DFT results

Sc3C2 [R-3m] by r²SCAN -> lattice constant a 3.368 Å, lattice constant c 25.79 Å, density 3.124 g/cm³, mean distance to the nearest neighbour 2.246 Å, shortest distance from C to its first shell of neighbours 2.200 Å, longest distance from C to its first shell of neighbours 2.430 Å
Ti4O5 [I4/m], -2% biaxial strain in the (100) plane by r²SCAN -> lattice constant c 4.060 Å, density 5.058 g/cm³, mean distance to the nearest neighbour 2.022 Å, shortest distance from O to its first shell of neighbours 1.997 Å, longest distance from O to its first shell of neighbours 2.150 Å, strain normal to the (100) plane 2.971 % [lab value: unstrained Ti4O5 (tetragonal, I4/m): a = 6.632, c = 4.156 Å (phase stable below 720 C, X-ray diffraction)]